{"compound": "M-phase (P21/c) HfO₂ (111) film with 5 layers of metal ions and vacuum on both sides", "system": "surface loading of 4 H₂O for every 49 Å² of each face", "method": "r²SCAN+rVV10", "remark": "not checked against measurements", "mean bond length in cation layer 1 (counted from the surface, mean of both faces) [Å]": 2.128, "mean bond length in cation layer 2 (counted from the surface, mean of both faces) [Å]": 2.123, "mean bond length in cation layer 3 (counted from the surface, mean of both faces) [Å]": 2.124}
{"compound": "slab model of the tetragonal ZrO₂ (100) surface (P42/nmc, free-standing, 8 cation layers)", "system": "planes indexed in a 3.6 Å × 3.6 Å × 5.2 Å cell, no surface passivation, after in-plane cell relaxation, using pre-relaxation areas", "method": "r²SCAN+rVV10", "remark": "not checked against measurements; the film left that phase as it relaxed, and what it became depends on the search", "mean bond length in cation layer 1 (counted from the surface, mean of both faces) [Å]": 2.116, "mean bond length in cation layer 2 (counted from the surface, mean of both faces) [Å]": 2.145, "mean bond length in cation layer 3 (counted from the surface, mean of both faces) [Å]": 2.130, "mean bond length in cation layer 4 (counted from the surface, mean of both faces) [Å]": 2.135}